Calculated properties

tetragonal In$_{6}$LaCa [No. 123] | DFT-r2SCAN | states at the Fermi level per eV per atom of its element (Ca 3d) 0.45 | states at the Fermi level per eV per atom of its element (La 5d) 0.74 | states at the Fermi level per eV per atom of its element (La 4f) 0.16 | states at the Fermi level per eV per atom of its element (In 5s) 0.11 | states at the Fermi level per eV per atom of its element (In 5p) 0.36
tetragonal SnPd$_{6}$Nb [No. 123] | DFT-r2SCAN | nearest neighbours (Nb–Pd) 2.75 Å | nearest neighbours (Pd–Pd) 2.75 Å | nearest neighbours (Pd–Sn) 2.80 Å
orthorhombic SnCuAgSe$_{4}$ [No. 74] | DFT-r2SCAN | net moment 0.00 μB/atom
cubic In$_{3}$SeS$_{3}$ [No. 217] | DFT-r2SCAN | states at the Fermi level 0.27 per eV per atom